Q: What does DFT-r2SCAN give for Sr2Sn (space group Fm-3m) (temperature: 300, doping: 20)?
A: The conductivity mass with 10²⁰ electrons per cm³ at 300 K is 0.64 mₑ, the complexity factor with 10²⁰ electrons per cm³ at 300 K is 2.7, the peak power factor with electrons at 300 K for 10 fs along the best axis is 9.1 μW/(cm K²), the conductivity mass with 10²⁰ holes per cm³ at 300 K is 1.56 mₑ, the complexity factor with 10²⁰ holes per cm³ at 300 K is 2.7 and the peak power factor with holes at 300 K for 10 fs along the best axis is 17.2 μW/(cm K²).

Task: estimate the r²SCAN with spin-orbit coupling result for rhombohedral Ba4HfTi3O12 (space group #160) (temperature: 300, doping: 20).
Answer: conductivity mass with 10²⁰ electrons per cm³ at 300 K 1.35 mₑ, peak power factor with electrons at 300 K for 10 fs 22.8 μW/(cm K²), peak power factor with electrons at 300 K for 10 fs along the best axis 23.4 μW/(cm K²), conductivity mass with 10²⁰ holes per cm³ at 300 K 2.10 mₑ, peak power factor with holes at 300 K for 10 fs 34.6 μW/(cm K²) and peak power factor with holes at 300 K for 10 fs along the best axis 34.6 μW/(cm K²)

Task: estimate the r²SCAN with spin-orbit coupling result for TlAgSe (space group P4/nmm) (temperature: 300, doping: 20).
Answer: conductivity mass with 10²⁰ electrons per cm³ at 300 K 0.20 mₑ, peak power factor with electrons at 300 K for 10 fs 8.0 μW/(cm K²), peak power factor with electrons at 300 K for 10 fs along the best axis 9.0 μW/(cm K²), conductivity mass with 10²⁰ holes per cm³ at 300 K 0.56 mₑ, peak power factor with holes at 300 K for 10 fs 40.7 μW/(cm K²) and peak power factor with holes at 300 K for 10 fs along the best axis 56.0 μW/(cm K²)